Computed values

- gaseous V(N(CH3)2)3(CH3O): ωB97X-D3(BJ) total dipole moment 1.27 D
- gaseous Sc(OH)Cl2: ωB97X-D3(BJ) total dipole moment 3.18 D
- gaseous PtCpF3: ωB97X-D3(BJ) total dipole moment 10.56 D
- gaseous MoO(C2H5)F3: ωB97X-D3(BJ) total dipole moment 2.37 D
- gaseous Ga(C13H30N3S)(Me)2 (C13H30N3S has SMILES CC(C)(C)N=S(C)(=NC(C)(C)C)[N-]C(C)(C)C), from the crystal with space group P21/c, 8 formula units per primitive cell, hypothetical packing copied from the Al analogue, an ordered model of a disordered crystal: rev-vdW-DF2 permanent dipole moment 1.58 D, mean distance between bonded gallium and nitrogen atoms 2.016 angstrom, mean distance between bonded gallium and carbon atoms 1.979 angstrom
- gaseous Zr(CH2tBu)(C5H5)2(Me) (CH2tBu has SMILES CC(C)(C)[CH2-]), from the crystal with space group Pbca, 8 formula units per primitive cell: rev-vdW-DF2 permanent dipole moment 1.46 D, mean distance between bonded zirconium and carbon atoms 2.498 angstrom
- gaseous Mo(CO)4(py), name: tetracarbonyl(pyridine)molybdenum: ωB97M-V without VV10//ωB97X-D3(BJ) permanent dipole moment 9.42 D
- gaseous WO2(NEt2)2, name: bis(diethylamido)dioxotungsten: ωB97M-V without VV10//ωB97X-D3(BJ) permanent dipole moment 5.13 D
- gaseous IrBr(CO)2: ωB97X-D3(BJ) total dipole moment 1.43 D
- gaseous Si(OH)(OCH3)2(CH2CH2CH3): ωB97X-D3(BJ) total dipole moment 1.64 D
- gaseous Hf(C11H20N3)(iPr-guan)(NMe2)2 (C11H20N3 has SMILES CC(C)(C)n1ccn(C(C)(C)C)c1=[N-]), from the crystal with space group P212121, 4 formula units per primitive cell, hypothetical packing copied from the Ti analogue: rev-vdW-DF2 permanent dipole moment 4.78 D, mean distance between bonded hafnium and nitrogen atoms 2.136 angstrom
- gaseous In(CH3C(O)O)F2: ωB97X-D3(BJ) total dipole moment 4.41 D
- gaseous Pt(CH3)I(CO)2: ωB97X-D3(BJ) total dipole moment 3.72 D
- gaseous HfH2I2: ωB97X-D3(BJ) total dipole moment 0.27 D
- gaseous RhH2(SiH3)(PF3)3: ωB97X-D3(BJ) total dipole moment 1.25 D
- gaseous VC12H28O4, the monomer of V2(OiPr)8, from the crystal structure (P-1, Z = 1, primitive cell): rev-vdW-DF2 permanent dipole moment 0.31 D, smallest harmonic vibrational wavenumber ν̃_min 16 cm^-1
- gaseous PtH(CH3)2(cod)(SH), cod: 1,5-cyclooctadiene: ωB97X-D3(BJ) total dipole moment 5.21 D
- gaseous Sr(C11H14F6NO3)2 (C11H14F6NO3 has SMILES CCOCCOCCN=C(C=C([O-])C(F)(F)F)C(F)(F)F), from the crystal with space group P21, 4 formula units per primitive cell, hypothetical packing copied from the Ba analogue: rev-vdW-DF2 permanent dipole moment 11.72 D, mean distance between bonded strontium and oxygen atoms 2.573 angstrom, mean distance between bonded strontium and nitrogen atoms 2.762 angstrom
- gaseous CH3N(CH3)SiH2PH2: ωB97X-D3(BJ) total dipole moment 1.88 D
- gaseous Sn(CH3)3Br: ωB97X-D3(BJ) total dipole moment 3.41 D
- gaseous Gd(C5HMe4)3 (C5HMe4 has SMILES Cc1c(C)c(C)[cH-]c1C), from the crystal with space group R-3, 2 formula units per primitive cell, hypothetical packing copied from the Y analogue: rev-vdW-DF2 permanent dipole moment 0.03 D, smallest harmonic vibrational wavenumber ν̃_min 40 cm^-1, mean distance between bonded gadolinium and carbon atoms 2.736 angstrom
- gaseous Ir(SiCl3)(cod), cod: 1,5-cyclooctadiene: ωB97X-D3(BJ) total dipole moment 4.26 D
- gaseous Cr(C5H5)(CO)3H, from the crystal with space group P21/c, 4 formula units per primitive cell: rev-vdW-DF2 permanent dipole moment 4.42 D, smallest harmonic vibrational wavenumber ν̃_min 33 cm^-1, mean distance between bonded chromium and carbon atoms 2.057 angstrom
- gaseous Mo(CH3)3Cl2: ωB97X-D3(BJ) total dipole moment 0.45 D
- gaseous GeH3F: ωB97X-D3(BJ) total dipole moment 2.18 D
- gaseous Ti(N(CH3)2)3(SiHCl2): ωB97X-D3(BJ) total dipole moment 5.29 D
- gaseous WH2(CH3C(O)O)Cp: ωB97X-D3(BJ) total dipole moment 1.95 D
- gaseous Mo((CH3)3CNH)F4: ωB97X-D3(BJ) total dipole moment 4.12 D
- gaseous MoCl2F4: ωB97X-D3(BJ) total dipole moment 1.34 D
- gaseous Ta(CH3O)4(OH): ωB97X-D3(BJ) total dipole moment 0.58 D
- gaseous Al2(CH2SiMe3)4(OSiMe3)2 (CH2SiMe3 has SMILES C[Si](C)(C)[CH2-]), from the crystal with space group P-1, Z = 2 per primitive cell, hypothetical packing taken from the In analogue: rev-vdW-DF2 permanent dipole moment 0.32 D, mean distance between bonded aluminum and oxygen atoms 1.877 angstrom, mean distance between bonded aluminum and carbon atoms 1.972 angstrom
- gaseous Ru(OH)BrF4: ωB97X-D3(BJ) (remark: spin-contaminated) total dipole moment 3.58 D